Task: estimate the r2SCAN+D3(BJ)-ATM result for Al_Ga (site 2 of 4) in Ga₈PAs₇ [R3] (1 out of 16).
Answer: substitution energy -0.28 eV

Task: estimate the HSE06 hybrid DFT result for Fe_Ni in K₂PdNiH₆ [P3̄m1] (1 out of 6).
Answer: substitution energy 1.21 eV

Q: What does r2SCAN meta-GGA give for Ag substituting for Cu (site 2 of 2) in Cu3Al [Pmmn] (1 in 24)?
A: The substitution energy is 0.62 eV.

Task: estimate the r2SCAN meta-GGA result for In substituting for Ca in Ca2CoTeO6 [P21/c] (1 in 8).
Answer: substitution energy 4.98 eV

Q: What does PET-OMat-S (machine-learned potential) give for Pb substituting for Al in Ga3AlP4 [I212121] (1 in 4)?
A: The substitution energy is 2.33 eV.

Task: estimate the PET-OMAD-S (machine-learned potential) result for Te_Sb in SrCu₂SnSb₂ [P3̄m1] (1 out of 8).
Answer: substitution energy -0.44 eV

Q: What does r2SCAN+SOC give for As substituting for Sn in ZrCuSn [P-6m2] (1 in 12)?
A: The substitution energy is -0.51 eV.

Task: estimate the r2SCAN meta-GGA result for Pb_Ge in BaPdGeSi₂ [I4mm] (1 out of 5).
Answer: substitution energy 0.41 eV